compound; symmetry; case; theory; calculated energy band gap [eV]; experiment
Cr2MoVN4; P-6m2; -2.25% biaxial strain in the (0001) plane; PBEsol+DMFT; 0.00; -
rhombohedral Ba₂SrIn₃Si₃H₃; R3; -; HSE12; 1.13; -
SeTe; C2/m; -; r²SCAN-L; 0.00; Se0.5Te0.5 (alloy, P3121): optical gap = 0.75 eV (approximate, nominal composition, optical absorption)
tetragonal Y₂CuAl; P4/mmm; -; HSE06 hybrid DFT; 0.00; -
B2PAs; R3m; -2.4% biaxial strain in the (10-10) plane; r²SCAN-L; 0.98; -
orthorhombic Ni₂S₂ClI; Pmm2; -; rev-vdW-DF2; 0.00; -
trigonal GaAs₅Se₆Te₃; P3m1; (0001) in-plane biaxial strain of -1.5%; evGW0@r²SCAN; 0.33; -
monoclinic CuSn₂As₃; Cc; sheared by +1.5% between the [100] and [010] axes; r2SCAN meta-GGA; 0.00; -